Simulation summary

Calculations on BaSr2ZrAl2O9 in P-3m1 ((0001) biaxial strain, ε = -1%) with GGA-PBEsol (remark: without LO-TO splitting) yield a highest zone-center phonon frequency of 781 cm-1. With GGA-PBEsol, we obtain for CaPd2Sn in R-3m (remark: without LO-TO splitting) a highest zone-center phonon frequency of 228 cm-1. With r²SCAN, we obtain for BaIn2Ga2 in I4/mmm ((110) biaxial strain, ε = +3.6%) (remark: without LO-TO splitting) a highest zone-center phonon frequency of 179 cm-1. With r²SCAN, we obtain for RbGeSbBr6 in P312 (+2% uniaxial strain along [0001]) (remark: without LO-TO splitting) a highest zone-center phonon frequency of 188 cm-1.